crystal  system  theory  B-N Wiberg bond order (bond to the leaving group)  intrinsic atomic orbital charge on the central B [e]  intrinsic atomic orbital charge on the leaving N [e]  B-F Wiberg bond order (new bond)
intermediate IM2 in the attack of HF on B(OH)2-NHSiH3 (a molecular model of SiBN) leading to B–N cleavage in water  3 further explicit waters, etchant at 1 mol/L, associative path; at this point: adduct  ωB97M-V/SMD//B3LYP-D4  0.61  0.94  -0.86  0.71